DFT results

Q: What does r2SCAN+rVV10 with HSE06 band edges give for W at the Zn position in ZnTe (zinc telluride) (F-43m) (under the most favourable growth conditions for the dopant, Δμ_W = 0 eV and Δμ_Zn = -0.9 eV relative to the elemental phases) (remark: not checked against measurements)?
A: The formation energy in the +3 charge state with the Fermi level at the valence band maximum is 2.55 eV, the formation energy in the +2 charge state with the Fermi level at the valence band maximum is 2.00 eV, the formation energy in the +1 charge state with the Fermi level at the valence band maximum is 2.63 eV, the formation energy in the 0 charge state with the Fermi level at the valence band maximum is 3.90 eV, the formation energy in the -1 charge state with the Fermi level at the valence band maximum is 5.76 eV and the formation energy in the -2 charge state with the Fermi level at the valence band maximum is 8.06 eV.

Task: estimate the RPBE//rev-vdW-DF2 result for the reaction HCN* → CH* + N* on Al-terminated RuAl(100).
Answer: energy barrier for the surface reaction from the adsorbed initial state 1.70 eV and transition-state energy relative to the gas-phase reactant 0.90 eV

Task: estimate the DD-RSH-CAM result for Cu at the Al position in CuAu-I Ga0.5Al0.5As (alloy with an ordered atomic arrangement) (remark: may be too deep; this method missed its lab check on levels).
Answer: photoluminescence linewidth at 300 K for recombination of a conduction-band electron with the defect in charge state -1 0.21 eV

Q: What does PBE0-D3(BJ)/SMD//B3LYP-D4 give for the aqueous cleavage of the Si-P bond of SiH2(OH)-PH2 (a cluster model of phosphorus-doped silicon) by water (+3 explicit H2O, pure H2O, associative) (remark: this method missed its lab check)?
A: The Gibbs energy change ΔG for forming the prereaction complex from the separated reactants at 25 °C is 12.3 kJ/mol, the free energy of activation from the separated reactants to the first transition state at 25 °C (Si–O bond formation with 3 hydrogen transfers) is 83.4 kJ/mol, the G_rel of the intermediate (adduct, 25 °C, separated reactants as reference) is 74.7 kJ/mol, the ΔG(TS2, Si–P cleavage + 3 H transfers) vs. separated reactants at 25 °C is 88.8 kJ/mol and the ΔG(separated reactants → product complex) at 25 °C is -54.0 kJ/mol.

Q: What does HSE06 ΔSCF give for an In atom (bonded to 5 O at 2.06 to 2.28 Å; 4.1 Å from the defect's centre; 2.5 Å into the amorphous InGaZnO4 from the interface) at an O vacancy with added H (charge +3; 0.2 Å into the amorphous InGaZnO4 from the interface) in a stack of amorphous HfO2 film on amorphous InGaZnO4 (remark: atoms' shifts narrowly missed their lab check; one small model of the interface; includes a wider rearrangement of the stack; atoms move off their sites; the passivant doesn't stay bonded at the defect)?
A: The In 3d XPS peak shift toward higher binding energy from the average position inside the amorphous InGaZnO4 before the defect is introduced is 0.52 eV.

Q: What does rev-vdW-DF2 give for dissociation of adsorbed Rh(CO) into Rh* and CO* on Rh(111) (remark: this method puts whole depositions too far uphill)?
A: The reaction energy for separately adsorbed reactants and products is 0.14 eV.

Task: estimate the transition-state theory on rev-vdW-DF2//r2SCAN+rVV10 result for the reaction O-H* + Ru(cymene)(chd) → O-Ru(chd)(cymene·H)* (Ru(cymene)(chd) = (1,3-cyclohexadiene)(p-cymene)ruthenium) on methylated a-SiO2 representing SiOCH, with surface densities of 2.8 nm⁻² for Si-CH3 and 1.4 nm⁻² for OH (1.45 nm² supercell, gas pressure 10 Pa) (remark: this method missed its lab check on sticking probabilities; a lower path may exist; one patch of a glass that a learned potential made; the slab may have a lower form; with estimated vibrations).
Answer: log10 of the forward rate constant from the adsorbed state (s⁻¹) at 250 °C -2.4

Task: estimate the DFT (r2SCAN) result for In-site-doped InP (F-43m) with 6.1×10²⁰ Mg atoms per cm³ (3.12% of that sublattice) (neutral dopants in a periodic supercell, undoped r2SCAN+rVV10 lattice parameters) (remark: the same calculation in HSE06 missed its lab check).
Answer: change in conductivity effective mass on including SOC (pristine host, rigid-band model, same hole density) 7 %